Computed values

| Crystal | Symmetry | System | Functional | Remark | Result |
|---|---|---|---|---|---|
| Cu2HfS2Se | C2/m, #12 | - | PET-OMAD-S (machine-learned potential) | without LO-TO splitting | highest-frequency Γ mode without LO–TO splitting 349 1/cm |
| CoAg7 | Fm-3m, #225 | - | HSE12 | not the ground state | calculated VBM–CBM gap 0.00 eV |
| Mn6Te5S | R3, #146 | - | HISS | - | calculated VBM–CBM gap 1.98 eV |
| Mn2FeAl3 | P4/mmm, #123 | +1% biaxial strain in the (001) plane | r2SCAN meta-GGA | - | total magnetic moment per atom 0.00 μB per atom |
| Nb4W5 | I4/mmm, #139 | +1.2% uniaxial strain along [110] | r2SCAN meta-GGA | - | lattice constant a 9.704 Å; length of lattice vector c 3.201 Å; volumetric mass density 14.22 g/cm3; mean distance to the closest neighbouring atom 2.751 Å; shortest Nb–neighbor distance in the first coordination shell 2.743 Å; maximum first-shell Nb–neighbour separation r_max 3.345 Å |
| VMoP2 | P-6m2, #187 | - | r2SCAN meta-GGA | - | volume per atom 13.9 Å3/atom |
| Rb2CaSe2O8 | R-3m, #166 | -2.25% biaxial strain in the (0001) plane | HSE06 hybrid DFT | - | calculated VBM–CBM gap 6.07 eV |
| BaCrF6 | Fm-3m, #225 | on the lattice of SrCrF6 | SCAN | - | total magnetic moment per atom 0.25 μB per atom |
| BaAlBr6 | Fm-3m, #225 | at 1.5 GPa | r2SCAN meta-GGA | - | lattice constant a 11.06 Å; volumetric mass density 3.157 g/cm3; mean distance to the closest neighbouring atom 2.526 Å; shortest Br–neighbor distance in the first coordination shell 2.446 Å; maximum first-shell Br–neighbour separation r_max 2.446 Å; volumetric change -6.507 % |
| Y2Ir2Co | Immm | - | WC | - | total magnetic moment per atom 0.23 μB per atom |
| NiGeO2 | P1, #1 | at 4 GPa | DFT (PBEsol) | - | lattice constant a 4.196 Å; lattice constant b 4.831 Å; length of lattice vector c 5.103 Å; volumetric mass density 6.610 g/cm3; mean distance to the closest neighbouring atom 1.846 Å; shortest O–neighbor distance in the first coordination shell 1.807 Å |
| TiNbSn2As2 | P4mm, #99 | +1.5% biaxial strain in the (001) plane | DFT (PBEsol) | - | volume per atom 19.8 Å3/atom |
| Sb2RuTiO6 | C2/m, #12 | - | DFT (PBEsol) | - | near-Fermi-level density of states (DOS, window half-width ≈ 0.2 eV) 0.337 states/eV per atom |
| SrGeBr6 | Fm-3m, #225 | - | SCAN | - | volume per atom 41.5 Å3/atom |
| Pd6Si | P4/mmm, #123 | - | DFT (PBEsol) | - | near-Fermi-level density of states (DOS, window half-width ≈ 0.2 eV) 0.616 states/eV per atom |
| ordered In0.25Ga0.75P0.5Sb0.5 | I-4m2, #119 | - | PET-OMat-S (machine-learned potential) | - | aggregate compressional wave velocity VP 4.290 km s⁻¹; aggregate shear-wave velocity VS 2.417 km s⁻¹; θD^el 267.5 K |
| Sn4SSeTe2 | Cmmm | - | r2SCAN meta-GGA | - | volumetric mass density 5.947 g/cm3; mean distance to the closest neighbouring atom 3.025 Å; lattice constant a 8.717 Å; lattice constant b 12.35 Å; length of lattice vector c 4.363 Å; mean bond length between the Sn site and its 6 nearest neighbours 3.086 Å |
| Ca2Co3Ge2 | Pmma, #51 | - | DFT (PBE) | - | lattice constant a 8.846 Å; lattice constant b 4.039 Å; length of lattice vector c 7.214 Å |
| NiAlSn | F-43m, #216 | - | DFT-LDA | - | volume per atom 16.4 Å3/atom |
| RbTaCl6 | R-3m, #166 | - | LMBJ | - | calculated lowest direct bandgap 3.930 eV |
| HfMnAu6 | C2/m, #12 | - | DFT (PBEsol) | - | shortest Hf–neighbor distance in the first coordination shell 2.876 Å; maximum first-shell Hf–neighbour separation r_max 2.932 Å |
| Ag2P2O7 | C2/m, #12 | - | HSE06 hybrid DFT | - | calculated VBM–CBM gap 0.44 eV |
| Ta2Cr3C2N3 | P3m1, #156 | - | r2SCAN meta-GGA | - | enthalpy of formation -0.45 eV per atom |
| CoPtNi2Si4 | Amm2, #38 | Amm2 order with 60% unlike pairs | r2SCAN meta-GGA | - | volume per atom 12.0 Å3/atom |